Computed values

| crystal | space group | case | theory | remark | surface energy per unit area [J/m^2] |
|---|---|---|---|---|---|
| (101)-oriented GdAsO3 surface | No. 62 | - | r2SCAN | - | 0.53 |
| VW | Cmmm | (041) surface | r2SCAN | - | 3.50 |
| hafnium diantimonide (HfSb2) | No. 129 | (101) face | r2SCAN+rVV10 | - | 0.89 |
| (210)-oriented AsTe surface | No. 225 | - | r2SCAN+rVV10 | - | 0.43 |
| (011)-oriented Ca4Cu3Ga surface | No. 26 | alternative slab cut | r2SCAN | - | 0.72 |
| (311)-oriented SnGe9Si6 surface | No. 216 | - | r2SCAN | - | 1.23 |
| montroydite (mercuric oxide) | No. 62 | (011) face | r2SCAN+rVV10 | - | 0.50 |
| Dy2O2(O2) | No. 12 | (201) face | r2SCAN | - | 1.13 |
| (331)-oriented Ti16Ru15Ag surface | No. 225 | - | r2SCAN | - | 2.76 |
| (311)-oriented Ba2Pa2O7 surface | No. 227 | - | r2SCAN+rVV10 | may be polar | 1.63 |
| (100)-oriented Zn3BeTe4 surface | No. 215 | - | r2SCAN | - | 0.50 |
| (21-30)-oriented Na8SiO6 surface | No. 185 | - | r2SCAN | - | 0.66 |
| (110)-oriented SrGa2SeS3 surface | No. 70 | alternative slab cut | r2SCAN | - | 0.58 |
| Ag15MgCd8AlGe7Se32 | P1 | (011) surface | r2SCAN | - | 0.35 |
| (100)-oriented CuAu2O4 surface | No. 88 | - | r2SCAN+U+rVV10 | - | 1.41 |
| (10-11)-oriented Hf2OsC surface | No. 166 | - | r2SCAN | - | 2.10 |
| BaLa2O4 | Fd-3m | (111) surface | r2SCAN+rVV10 | perhaps lowered by a distortion | 0.99 |
| (103)-oriented CdAl2SnAs4 surface | No. 82 | - | r2SCAN | - | 0.83 |
| (010)-oriented La6CuW2O13Cl5 surface | No. 2 | - | r2SCAN+rVV10 | - | 0.75 |
| (111)-oriented Co3Si surface | No. 225 | - | r2SCAN | - | 2.45 |
| (101)-oriented TaWMoAl surface | No. 47 | - | r2SCAN | - | 2.87 |
| nickel trialuminide (NiAl3) | No. 12 | (001) face, spin polarisation off | r2SCAN | - | 1.21 |
| (110)-oriented Si2OTeF4 surface | No. 63 | - | r2SCAN+rVV10 | - | 0.11 |
| (101)-oriented TaW2B3 surface | No. 63 | - | r2SCAN | - | 2.69 |
| Bi2Ge2S7 | P1 | (001) surface | r2SCAN+rVV10 | - | 0.12 |
| (001)-oriented TiRu4Si5 surface | No. 123 | - | r2SCAN | - | 2.33 |
| (10-11)-oriented Chevrel-phase Mo3Te4 surface | - | - | r2SCAN+rVV10 | - | 0.44 |
| Al4BiSb3 | Pmn21 | (230) surface | r2SCAN+rVV10 | - | 0.65 |
| Ta6BCN | P312 | (10-10) surface | r2SCAN | - | 3.34 |
| (110)-oriented Sr3WN4 surface | No. 31 | - | r2SCAN | - | 0.70 |
| (20-1)-oriented Cd2Al2Te5 surface | No. 5 | - | r2SCAN+rVV10 | - | 0.52 |
| (01-18)-oriented W2Se3S surface | No. 160 | - | r2SCAN | may be polar | 0.69 |